Calculated properties

PBEsol on rescaled r2SCAN geometries run on Ir in Fm-3m, No. 225, self-supporting film (orientation (111), thickness 5.12 nm), conduction along [10-1] at 300 K, 23 atomic planes thick (remark: not checked against measurements) finished: width-normalized ballistic conductance at ΔEF = -0.2 eV = 117 G₀/nm, width-normalized ballistic conductance at ΔEF = -0.1 eV = 115 G₀/nm, width-normalized ballistic conductance at ΔEF = +0.1 eV = 114 G₀/nm, width-normalized ballistic conductance at ΔEF = +0.2 eV = 114 G₀/nm
PBEsol on rescaled r2SCAN geometries run on TaSi2 in P6222, No. 180, self-supporting film (orientation (10-11), thickness 0.78 nm), 20-layer slab, Si-terminated on both sides, outermost Si–Si interlayer spacing 0.67 Å before relaxation, transport along [11-2-3] at 300 K (remark: not checked against measurements) finished: width-normalized ballistic conductance at ΔEF = -0.2 eV = 1.90 G₀/nm, width-normalized ballistic conductance at ΔEF = -0.1 eV = 1.63 G₀/nm, width-normalized ballistic conductance at ΔEF = +0.1 eV = 2.68 G₀/nm, width-normalized ballistic conductance at ΔEF = +0.2 eV = 3.40 G₀/nm
r2SCAN run on TiSi2 in Fddd, No. 70, self-supporting film (orientation (001), thickness 2.98 nm), a shortest and c longest, 14 atomic planes, 5.1 ordered N adatoms per nm² on the top side, I ∥ [1-10] at 300 K (remark: not checked against measurements; magnetic here, unlike the bulk, perhaps spuriously; functionals differ widely on its moments) finished: ballistic conductance normalised to width = 18.2 G₀/nm, Sharvin conductance per unit cross section GSh/A = 0.474 ×10¹⁵ S/m², per-area ballistic conductance ratio (G/A)/(G/A)_bulk = 0.761, conductivity normalised by its bulk value at the same constant τ = 0.561, G↑/(G↑ + G↓) in the ballistic limit (↑ = majority spin) = 50 %, ballistic conductance ratio G/G_clean (same crystallographic direction) = 1.01
PBEsol on rescaled r2SCAN geometries run on CuAl2 in I4/mcm, No. 140, self-supporting film (orientation (100), thickness 1.1 nm), 11-layer slab, Al-terminated on both sides, outermost Al–Al interlayer spacing 1.09 Å before relaxation, ordered O adlayer on the top surface at 3.5 atoms/nm², transport along [010] at 300 K (remark: not checked against measurements; partly reconstructed from the ideal cut) finished: ballistic conductance normalised to width = 7.03 G₀/nm, Sharvin conductance per unit cross section GSh/A = 0.494 ×10¹⁵ S/m², per-area ballistic conductance ratio (G/A)/(G/A)_bulk = 0.518, conductivity normalised by its bulk value at the same constant τ = 0.352, ballistic conductance ratio G/G_clean (same crystallographic direction) = 0.553
RPBE on rescaled r2SCAN geometries run on Cu2Al3 in P-3m1, free-standing 2 nm thick (0001) film, 20 atomic layers, both faces Al-terminated and cut 0.95 Å above the next Cu layer, 300 K, current along [11-20] (remark: not checked against measurements; run without spin, though it may be magnetic) finished: ballistic conductance normalised to width = 16.4 G₀/nm, Sharvin conductance per unit cross section GSh/A = 0.623 ×10¹⁵ S/m², per-area ballistic conductance ratio (G/A)/(G/A)_bulk = 1.02, conductivity normalised by its bulk value at the same constant τ = 0.871
PBEsol on rescaled r2SCAN geometries run on MoSi2 in I4/mmm, free-standing 2.94 nm thick (110) film, 13 atomic layers, with 5.6 F atoms/nm² adsorbed in an ordered layer on the top face, 300 K, current along [1-1-1] (remark: not checked against measurements) finished: width-normalized ballistic conductance at ΔEF = -0.2 eV = 9.48 G₀/nm, width-normalized ballistic conductance at ΔEF = -0.1 eV = 7.62 G₀/nm, width-normalized ballistic conductance at ΔEF = +0.1 eV = 8.43 G₀/nm, width-normalized ballistic conductance at ΔEF = +0.2 eV = 8.04 G₀/nm
RPBE on rescaled r2SCAN geometries run on Nb3Al in Pm-3n, No. 223, self-supporting film (orientation (100), thickness 1.5 nm), 11-atomic-layer slab, Al/Nb termination on both surfaces, T = 300 K, transport along the higher-conductivity in-plane <100> direction (remark: not checked against measurements; functionals differ widely on its moments) finished: ballistic conductance normalised to width = 7.30 G₀/nm, Sharvin conductance per unit cross section GSh/A = 0.375 ×10¹⁵ S/m², per-area ballistic conductance ratio (G/A)/(G/A)_bulk = 0.391, conductivity normalised by its bulk value at the same constant τ = 0.205
r2SCAN run on OsSi in Pm-3m, No. 221, self-supporting film (orientation (110), thickness 0.83 nm), conduction along [001] at 300 K, 4 atomic planes thick (remark: not checked against measurements) finished: width-normalized ballistic conductance at ΔEF = -0.2 eV = 8.12 G₀/nm, width-normalized ballistic conductance at ΔEF = -0.1 eV = 7.85 G₀/nm, width-normalized ballistic conductance at ΔEF = +0.1 eV = 8.60 G₀/nm, width-normalized ballistic conductance at ΔEF = +0.2 eV = 8.35 G₀/nm
PBEsol + non-self-consistent spin-orbit coupling on rescaled r2SCAN geometries run on Al3Hf in I4/mmm, No. 139, self-supporting film (orientation (112), thickness 0.23 nm), D0₂₂ structure, 1 atomic layer, 300 K, current along [11-1] (remark: not checked against measurements; the relaxation wasn't fully converged; functionals differ widely on its moments; run without spin, though it may be magnetic) finished: ballistic conductance normalised to width = 3.32 G₀/nm, Sharvin conductance per unit cross section GSh/A = 1.10 ×10¹⁵ S/m², per-area ballistic conductance ratio (G/A)/(G/A)_bulk = 2.29, conductivity normalised by its bulk value at the same constant τ = 1.73
r2SCAN run on ScAl in Pm-3m, No. 221, self-supporting film (orientation (100), thickness 0.84 nm), 5 atomic planes, both outermost planes Al, [011] transport at 300 K (remark: not checked against measurements) finished: ballistic conductance normalised to width = 5.46 G₀/nm, Sharvin conductance per unit cross section GSh/A = 0.501 ×10¹⁵ S/m², per-area ballistic conductance ratio (G/A)/(G/A)_bulk = 1.30, conductivity normalised by its bulk value at the same constant τ = 1.28
r2SCAN run on Nb in Im-3m, free-standing 1.17 nm thick (110) film, 5 atomic layers, with 6.4 F atoms/nm² adsorbed in an ordered layer on the top face, 300 K, current along [001] (remark: not checked against measurements) finished: width-normalized ballistic conductance at ΔEF = -0.2 eV = 22.8 G₀/nm, width-normalized ballistic conductance at ΔEF = -0.1 eV = 21.4 G₀/nm, width-normalized ballistic conductance at ΔEF = +0.1 eV = 20.5 G₀/nm, width-normalized ballistic conductance at ΔEF = +0.2 eV = 19.3 G₀/nm
r2SCAN run on VSi2 in P6222, No. 180, self-supporting film (orientation (10-11), thickness 1.07 nm), 23-layer slab, Si-terminated on both sides, outermost Si–Si interlayer spacing 0.60 Å before relaxation, transport along [1-210] at 300 K (remark: not checked against measurements; magnetic here, unlike the bulk, perhaps spuriously; functionals differ widely on its moments) finished: ballistic conductance normalised to width = 3.15 G₀/nm, Sharvin conductance per unit cross section GSh/A = 0.227 ×10¹⁵ S/m², per-area ballistic conductance ratio (G/A)/(G/A)_bulk = 0.557, conductivity normalised by its bulk value at the same constant τ = 0.372, G↑/(G↑ + G↓) in the ballistic limit (↑ = majority spin) = 44 %
RPBE on rescaled r2SCAN geometries run on PtAl in P213, No. 198, self-supporting film (orientation (100), thickness 1.22 nm), 10-atomic-layer slab, both sides Al/Pt-terminated and cleaved 0.92 Å above the next Al/Pt plane, top side covered by an ordered O overlayer (4.2 atoms nm⁻²), at 300 K, current parallel to the less conductive in-plane <100> axis (remark: not checked against measurements) finished: width-normalized ballistic conductance at ΔEF = -0.2 eV = 4.68 G₀/nm, width-normalized ballistic conductance at ΔEF = -0.1 eV = 4.38 G₀/nm, width-normalized ballistic conductance at ΔEF = +0.1 eV = 3.10 G₀/nm, width-normalized ballistic conductance at ΔEF = +0.2 eV = 3.29 G₀/nm
PBEsol + non-self-consistent spin-orbit coupling on rescaled r2SCAN geometries run on Ru2Al3 in I4/mmm, No. 139, self-supporting film (orientation (110), thickness 0.87 nm), conduction along [1-1-1] at 300 K, 4 atomic planes thick (remark: not checked against measurements) finished: ballistic conductance normalised to width = 4.87 G₀/nm, Sharvin conductance per unit cross section GSh/A = 0.434 ×10¹⁵ S/m², per-area ballistic conductance ratio (G/A)/(G/A)_bulk = 1.37, conductivity normalised by its bulk value at the same constant τ = 1.01
RPBE on rescaled r2SCAN geometries run on TaC in Fm-3m, free-standing 2.9 nm thick (100) film, 13 atomic layers, 300 K, current along [011] (remark: not checked against measurements) finished: ballistic conductance normalised to width = 38.1 G₀/nm, Sharvin conductance per unit cross section GSh/A = 1.01 ×10¹⁵ S/m², per-area ballistic conductance ratio (G/A)/(G/A)_bulk = 0.955, conductivity normalised by its bulk value at the same constant τ = 0.885
PBEsol + non-self-consistent spin-orbit coupling on rescaled r2SCAN geometries run on Pt2Al3 in P-3m1, No. 164, self-supporting film (orientation (10-10), thickness 0.8 nm), 7 atomic planes, both outermost planes Al, [0001] transport at 300 K (remark: not checked against measurements) finished: width-normalized ballistic conductance at ΔEF = -0.2 eV = 2.49 G₀/nm, width-normalized ballistic conductance at ΔEF = -0.1 eV = 2.39 G₀/nm, width-normalized ballistic conductance at ΔEF = +0.1 eV = 2.40 G₀/nm, width-normalized ballistic conductance at ΔEF = +0.2 eV = 2.74 G₀/nm
r2SCAN run on HfN in Fm-3m, No. 225, self-supporting film (orientation (111), thickness 0.65 nm), 5 atomic planes, both outermost planes Hf, [1-21] transport at 300 K (remark: not checked against measurements; magnetic here, unlike the bulk, perhaps spuriously) finished: width-normalized ballistic conductance at ΔEF = -0.2 eV = 7.34 G₀/nm, width-normalized ballistic conductance at ΔEF = -0.1 eV = 6.12 G₀/nm, width-normalized ballistic conductance at ΔEF = +0.1 eV = 3.61 G₀/nm, width-normalized ballistic conductance at ΔEF = +0.2 eV = 3.31 G₀/nm
r2SCAN run on Cu in Fm-3m, free-standing 3.1 nm thick (111) film, 15 atomic layers, with 9 O atoms/nm² adsorbed in an ordered layer on the top face, 300 K, current along [10-1] (remark: not checked against measurements; magnetic here, unlike the bulk, perhaps spuriously; functionals differ widely on its moments) finished: ballistic conductance normalised to width = 33.7 G₀/nm, Sharvin conductance per unit cross section GSh/A = 0.844 ×10¹⁵ S/m², per-area ballistic conductance ratio (G/A)/(G/A)_bulk = 0.718, conductivity normalised by its bulk value at the same constant τ = 0.568, G↑/(G↑ + G↓) in the ballistic limit (↑ = majority spin) = 51 %, ballistic conductance ratio G/G_clean (same crystallographic direction) = 0.724
PBEsol on rescaled r2SCAN geometries run on Ti in P63/mmc, No. 194, self-supporting film (orientation (0001), thickness 2.32 nm), conduction along [1-100] at 300 K, 10 atomic planes thick (remark: not checked against measurements; functionals differ widely on its moments) finished: ballistic conductance normalised to width = 23.0 G₀/nm, Sharvin conductance per unit cross section GSh/A = 0.778 ×10¹⁵ S/m², per-area ballistic conductance ratio (G/A)/(G/A)_bulk = 1.23, conductivity normalised by its bulk value at the same constant τ = 1.00, G↑/(G↑ + G↓) in the ballistic limit (↑ = majority spin) = 50 %
r2SCAN run on MoP in P-6m2, No. 187, self-supporting film (orientation (11-20), thickness 1.13 nm), slab of 7 atomic layers, ordered N adlayer (5.6 atoms/nm²) on the top surface, 300 K, transport along [1-100] (remark: not checked against measurements; magnetic here, unlike the bulk, perhaps spuriously; functionals differ widely on its moments) finished: width-normalized ballistic conductance at ΔEF = -0.2 eV = 4.44 G₀/nm, width-normalized ballistic conductance at ΔEF = -0.1 eV = 3.85 G₀/nm, width-normalized ballistic conductance at ΔEF = +0.1 eV = 3.71 G₀/nm, width-normalized ballistic conductance at ΔEF = +0.2 eV = 3.94 G₀/nm
r2SCAN run on Al2Sc in Fd-3m, free-standing 1.83 nm thick (100) film, 19 atomic layers, both faces Al-terminated, 300 K, current along the less conductive in-plane <110> axis (remark: not checked against measurements) finished: ballistic conductance normalised to width = 8.50 G₀/nm, Sharvin conductance per unit cross section GSh/A = 0.360 ×10¹⁵ S/m², per-area ballistic conductance ratio (G/A)/(G/A)_bulk = 0.663, conductivity normalised by its bulk value at the same constant τ = 0.465
r2SCAN run on OsAl in Pm-3m, No. 221, self-supporting film (orientation (110), thickness 2.97 nm), conduction along [001] at 300 K, 14 atomic planes thick (remark: not checked against measurements) finished: ballistic conductance normalised to width = 44.5 G₀/nm, Sharvin conductance per unit cross section GSh/A = 1.16 ×10¹⁵ S/m², per-area ballistic conductance ratio (G/A)/(G/A)_bulk = 0.925, conductivity normalised by its bulk value at the same constant τ = 0.750
PBEsol + non-self-consistent spin-orbit coupling on rescaled r2SCAN geometries run on TaN in Fm-3m, No. 225, self-supporting film (orientation (100), thickness 3.08 nm), conduction along [011] at 300 K, 14 atomic planes thick (remark: not checked against measurements; partly reconstructed from the ideal cut) finished: ballistic conductance normalised to width = 55.4 G₀/nm, Sharvin conductance per unit cross section GSh/A = 1.40 ×10¹⁵ S/m², per-area ballistic conductance ratio (G/A)/(G/A)_bulk = 0.890, conductivity normalised by its bulk value at the same constant τ = 0.746
r2SCAN run on Pd2Al3 in P-3m1, No. 164, self-supporting film (orientation (0001), thickness 3.1 nm), 30-atomic-layer slab, both surfaces Al-terminated, unrelaxed spacing of 1.02 Å to the subsurface Pd layer, T = 300 K, transport along [11-20] (remark: not checked against measurements) finished: ballistic conductance normalised to width = 21.0 G₀/nm, Sharvin conductance per unit cross section GSh/A = 0.526 ×10¹⁵ S/m², per-area ballistic conductance ratio (G/A)/(G/A)_bulk = 0.978, conductivity normalised by its bulk value at the same constant τ = 0.906